{"compound": "rhombohedral Ba₂PdSe", "space_group": "R3̄m", "method": "PET-OMat-S (machine-learned potential)", "cell volume per atom [A^3/atom]": 36.7}